With HSE06+D3, we obtain for Sr2CdI6 (space group #162) (external pressure of 1.5 GPa) a calculated band-gap energy of 3.2 eV.